Relaxed structures from a DFT study of an adlayer of chd on Ir(100)

They can include metastable forms and reference structures, such as a clean host or a free molecule. Learned potentials proposed many of the starting structures, and made any amorphous part.

A slab (C36H48Ir80), relaxed in rev-vdW-DF2 with the first 48 atoms held:
164
Lattice="10.9144 0 0 0 10.9144 0 0 0 27.5" pbc="T T F"
Ir 0 0 6
Ir 2.729 0 6
Ir 5.457 0 6
Ir 8.186 0 6
Ir 0 2.729 6
Ir 2.729 2.729 6
Ir 5.457 2.729 6
Ir 8.186 2.729 6
Ir 0 5.457 6
Ir 2.729 5.457 6
Ir 5.457 5.457 6
Ir 8.186 5.457 6
Ir 0 8.186 6
Ir 2.729 8.186 6
Ir 5.457 8.186 6
Ir 8.186 8.186 6
Ir 1.364 1.364 7.929
Ir 4.093 1.364 7.929
Ir 6.822 1.364 7.929
Ir 9.55 1.364 7.929
Ir 1.364 4.093 7.929
Ir 4.093 4.093 7.929
Ir 6.822 4.093 7.929
Ir 9.55 4.093 7.929
Ir 1.364 6.822 7.929
Ir 4.093 6.822 7.929
Ir 6.822 6.822 7.929
Ir 9.55 6.822 7.929
Ir 1.364 9.55 7.929
Ir 4.093 9.55 7.929
Ir 6.822 9.55 7.929
Ir 9.55 9.55 7.929
Ir 0 0 9.859
Ir 2.729 0 9.859
Ir 5.457 0 9.859
Ir 8.186 0 9.859
Ir 0 2.729 9.859
Ir 2.729 2.729 9.859
Ir 5.457 2.729 9.859
Ir 8.186 2.729 9.859
Ir 0 5.457 9.859
Ir 2.729 5.457 9.859
Ir 5.457 5.457 9.859
Ir 8.186 5.457 9.859
Ir 0 8.186 9.859
Ir 2.729 8.186 9.859
Ir 5.457 8.186 9.859
Ir 8.186 8.186 9.859
Ir 1.369 1.378 11.807
Ir 4.114 1.364 11.822
Ir 6.842 1.364 11.843
Ir 9.561 1.397 11.832
Ir 4.095 4.09 11.832
Ir 1.35 6.807 11.824
Ir 4.073 6.811 11.795
Ir 6.82 6.781 11.812
Ir 9.549 6.822 11.811
Ir 6.804 9.522 11.79
Ir 1.357 9.568 11.768
Ir 4.09 9.553 11.773
Ir 9.553 9.585 11.764
Ir 1.361 4.111 11.856
Ir 6.84 4.091 11.852
Ir 9.559 4.082 11.875
Ir 2.795 0.042 13.627
Ir 2.742 2.695 13.649
Ir 5.366 8.172 13.623
Ir 10.867 8.204 13.585
Ir 0.053 0.024 13.691
Ir 0.042 2.718 13.743
Ir 5.486 2.734 13.697
Ir 5.436 5.444 13.716
Ir 2.755 5.466 13.699
Ir 8.223 5.459 13.729
Ir 8.115 8.214 13.726
Ir 2.633 8.252 13.666
Ir 5.487 10.834 13.675
Ir 8.253 10.859 13.657
Ir 8.194 2.738 13.764
Ir 10.893 5.517 13.759
H 6.832 7.623 14.608
H 7.766 1.181 15.245
H 4.658 7.607 15.237
H 0.028 8.883 15.32
C 7.69 9.616 15.291
C 2.107 9.416 15.409
C 0.664 9.88 15.403
H 2.813 10.348 15.445
H 0.861 4.199 15.529
C 4.855 6.465 15.508
H 2.718 6.794 15.533
C 6.34 10.231 15.545
H 10.334 7.305 15.618
C 5.977 2.367 15.731
C 2.356 2.727 15.716
C 0.924 3.11 15.716
C 3.462 5.982 15.71
H 5.416 1.421 15.792
C 7.447 2.141 15.761
C 8.825 5.865 15.762
C 10.282 6.213 15.768
H 6.63 0.294 15.941
H 3.001 3.591 15.902
H 8.258 6.809 15.854
H 2.059 0.757 16.456
H 9.366 8.812 16.467
C 8.364 9.23 16.522
H 6.482 5.648 16.645
H 6.481 7.353 16.616
H 5.156 8.713 16.579
H 10.123 0.011 16.675
H 3.721 1.338 16.691
C 2.662 1.628 16.708
H 7.704 4.212 16.72
C 5.803 6.494 16.697
H 1.746 7.828 16.723
C 2.403 8.705 16.735
C 5.521 9.726 16.726
C 0.15 10.382 16.71
H 5.863 4.229 16.786
H 3.425 8.332 16.786
H 4.637 10.371 16.849
C 0.169 2.817 16.934
H 10.048 3.142 16.945
C 5.488 3.218 16.878
H 4.406 3.308 16.855
C 8.423 4.996 16.89
C 3.163 5.408 17.029
H 9.043 1.59 17.149
C 8.036 1.997 17.093
C 0.072 5.943 17.087
H 0.399 4.91 17.199
H 2.242 4.851 17.154
H 0.963 6.566 17.184
C 7.776 9.286 17.743
C 0.758 10.178 17.892
C 2.068 9.478 18.011
C 6.392 9.789 17.991
C 2.215 2.061 18.114
C 0.761 2.423 18.078
C 8.918 5.212 18.12
C 3.898 5.668 18.127
C 5.141 6.491 18.083
C 7.328 2.155 18.232
C 5.913 2.643 18.239
C 10.041 6.188 18.279
H 9.689 7.237 18.286
H 2.869 10.202 18.256
H 6.465 10.836 18.342
H 4.893 7.519 18.405
H 5.239 1.81 18.532
H 2.821 2.916 18.476
H 8.359 8.965 18.613
H 2.396 1.25 18.84
H 5.884 6.132 18.82
H 5.925 9.231 18.821
H 0.304 10.597 18.796
H 2.053 8.764 18.856
H 0.179 2.39 19.006
H 5.767 3.413 19.021
H 8.588 4.596 18.963
H 3.553 5.299 19.099
H 7.787 1.878 19.188
H 10.587 6.027 19.223
